Calculated properties

Task: estimate the ωB97M-V/SMD//B3LYP-D4 result for the Si-Si oxidation step for Si in NH3/H2O2/H2O solution (cluster model: Si(OH)3-SiH3) (3 further explicit waters, etchant at 1 mol/L, its parts already together, multistep oxidation) (remark: this method missed its lab check).
Answer: gas-phase electronic part of the Gibbs energy barrier at 25 °C -11.0 kJ/mol, continuum solvation part of the Gibbs energy barrier at 25 °C -4.1 kJ/mol, zero-point part of the Gibbs energy barrier at 25 °C 13.9 kJ/mol, thermal enthalpy part of the Gibbs energy barrier at 25 °C -2.9 kJ/mol and entropic (-TΔS) part of the Gibbs energy barrier at 25 °C 60.0 kJ/mol

Q: What does ωB97M-V/SMD//B3LYP-D4 give for the aqueous cleavage of the Si-N bond of Si(OPO(OH)2)(OH)2-NHSiH3 (a cluster model of nitride in phosphoric acid) by HF (3 further explicit waters, etchant at 1 mol/L, associative path) (remark: this method missed its lab check; ωB97M-V's Si-N barriers are far below those from measured etch rates)?
A: The gas-phase electronic part of the Gibbs energy barrier at 25 °C is 10.6 kJ/mol, the continuum solvation part of the Gibbs energy barrier at 25 °C is -0.3 kJ/mol, the zero-point part of the Gibbs energy barrier at 25 °C is 9.2 kJ/mol, the thermal enthalpy part of the Gibbs energy barrier at 25 °C is -2.0 kJ/mol and the entropic (-TΔS) part of the Gibbs energy barrier at 25 °C is 6.0 kJ/mol.

Q: What does ωB97M-V/SMD//B3LYP-D4 give for the reaction [Ga(OH)3–NH2]⁻(aq) + HF(aq) (Ga–N cleavage, cluster model of GaN in alkali) (3 further explicit waters, etchant at 1 mol/L, a path on which the metal first binds the new group) (remark: this method missed its lab check; the metal has fewer neighbors than in many solids, so may react far more easily than its film; the metal may hold too few waters; ωB97M-V's barriers on metals are below measured ones)?
A: The gas-phase electronic part of the Gibbs energy barrier at 25 °C is 44.0 kJ/mol, the continuum solvation part of the Gibbs energy barrier at 25 °C is -10.8 kJ/mol, the zero-point part of the Gibbs energy barrier at 25 °C is -8.5 kJ/mol, the thermal enthalpy part of the Gibbs energy barrier at 25 °C is 2.9 kJ/mol and the entropic (-TΔS) part of the Gibbs energy barrier at 25 °C is -9.4 kJ/mol.

Q: What does ωB97M-V/SMD//B3LYP-D4 give for Y–O bond cleavage in YF2(H2O)-OY(OH)2(H2O) (a cluster model of Y2O3) by HF in aqueous solution (3 further explicit waters, etchant at 1 mol/L, a path on which the metal first binds the new group) (remark: this method missed its lab check; the metal has fewer neighbors than in many solids, so may react far more easily than its film; the metal may hold too few waters; ωB97M-V's barriers on metals are below measured ones; forms with a further bridge, which can be much lower, were left out)?
A: The gas-phase electronic part of the Gibbs energy barrier at 25 °C is 62.4 kJ/mol, the continuum solvation part of the Gibbs energy barrier at 25 °C is -12.5 kJ/mol, the zero-point part of the Gibbs energy barrier at 25 °C is -4.3 kJ/mol, the thermal enthalpy part of the Gibbs energy barrier at 25 °C is -2.4 kJ/mol and the entropic (-TΔS) part of the Gibbs energy barrier at 25 °C is 3.7 kJ/mol.